Computed values

hexagonal Pt8CaBaB2 in P6/mmm | r²SCAN | real relative permittivity (n² − k²) at 633 nm: -1.9 | imaginary part of the dielectric function at 633 nm: 22
orthorhombic Pt6Ca2BP in Pmmn | r²SCAN | real relative permittivity (n² − k²) at 633 nm: -2.1 | imaginary part of the dielectric function at 633 nm: 16
tetragonal IrSmSi3 in I4mm | r²SCAN | real relative permittivity (n² − k²) at 633 nm: 1.2 | imaginary part of the dielectric function at 633 nm: 25
monoclinic NiNb2Se2S4 in C2/m | r²SCAN+rVV10 | real relative permittivity (n² − k²) at 633 nm: 10 | imaginary part of the dielectric function at 633 nm: 9.5
monoclinic Al2Zn4Ba3 in C2/m | r²SCAN | real relative permittivity (n² − k²) at 633 nm: -4.8 | imaginary part of the dielectric function at 633 nm: 12
tetragonal AlNi6Mn in P4/mmm | r²SCAN | real relative permittivity (n² − k²) at 633 nm: -4.9 | imaginary part of the dielectric function at 633 nm: 30
La4Ag2ZnAl in R-3m | r²SCAN | real relative permittivity (n² − k²) at 633 nm: -3.1 | imaginary part of the dielectric function at 633 nm: 17
Sr2PtIn6 in P-3m1 | r²SCAN | real relative permittivity (n² − k²) at 633 nm: -13 | imaginary part of the dielectric function at 633 nm: 15